First-principles data

At the DFT-PBEsol level, tetragonal AlAuTa (space group I4mm) shows a C13 of 155.6 GPa, a C33 of 192.7 GPa, a C44 of 109.9 GPa, an intraband plasma frequency ωp (isotropic average) of 4.235 eV, an in-plane Drude plasma frequency of 4.652 eV and a c-axis Drude plasma frequency of 3.243 eV. According to WC, tetragonal InMoHf2 (space group P4/mmm) has a C13 of 104.5 GPa, a C33 of 154.1 GPa, a C44 of 65.03 GPa, a Hill-averaged Poisson ratio of 0.315, a polycrystalline longitudinal elastic wave velocity vl of 4.165 km/s and a S-wave velocity of the polycrystalline material of 2.166 km/s. According to DFT-PBEsol, hexagonal AlZnTi (space group P-6m2) has a C13 of 60.37 GPa, a C33 of 213.6 GPa, a C44 of 98.33 GPa, an intraband plasma frequency ωp (isotropic average) of 3.275 eV, an in-plane Drude plasma frequency of 2.051 eV and a c-axis Drude plasma frequency of 4.875 eV. According to DFT-PBEsol, tetragonal PtRh2Cu (space group I-4m2) has a C13 of 201.3 GPa, a C33 of 375.6 GPa, a C44 of 137.9 GPa, an intraband plasma frequency ωp (isotropic average) of 4.940 eV, an in-plane Drude plasma frequency of 5.601 eV and a c-axis Drude plasma frequency of 3.235 eV.